Computed values

According to GGA-PBEsol, the (010) surface of β-Ga2Se3 [Cc] (5.8 Å film) has an electron affinity of 4.2 eV. At the WC level, Zr substituting for W (next to 4 Mo and 4 W) in WMo [Pmmm] (6.25% Zr) shows a density of states within about 0.4 eV of the Fermi level of 0.509 states/eV per atom. At the GGA-PBEsol level, YScTaNbO₈ [P2] shows a highest zone-centre vibration of the computed cell of 806.6 cm⁻¹. In the lab, LiGaO2 (Pna21) shows a static permittivity of 8.5 (for longitudinal-wave transducer element). At the GGA-PBEsol level, α-LiGaO2 [R-3m] shows a static dielectric constant of 16.